r2SCAN meta-GGA gives a Si dangling bond (backed by three N) near the interface of SiO2 on Si3N4 (model 2) (depth in a-Si3N4 = 2.4 Å, relative to interface 2) (remark: one site in one model; the same calculation in HSE06 missed its lab check) a transition level above valence band of amorphous Si3N4 (0/-1) of 1.97 eV.